Within PBE0-D3(BJ)/SMD//B3LYP-D4, the aqueous cleavage of the Si-F bond of Si(OSiH3)3-F (a cluster model of fluorinated SiO2) by water (helped by F⁻) (3 extra explicit H2O, [etchant] = 1 M, associative pathway) (remark: this method missed its lab check) is found to have an activation free energy at 25 °C (largest rise from the reactants or any earlier minimum, on or off the pathway) of 57.7 kJ mol⁻¹ and a per-bond log10 TST rate (rate in s⁻¹) for 1 M etchant at T = 25 °C of 2.7.